Simulation summary

| compound | symmetry | functional | electron density-of-states effective mass [mₑ] | CB effective density of states at room temperature [cm^-3] | gap to the next-higher conduction band [eV] | effective mass of a hole (m*$_{h}$) [mₑ] | m$_{h}$* (DOS) [mₑ] | N$_{v}$ at room temperature [cm^-3] |
|---|---|---|---|---|---|---|---|---|
| Sr(OH)F | Pmn2$_{1}$ | r2SCAN | 0.51 | 9.1e+18 | 1.97 | 13 | 19 | 2e+21 |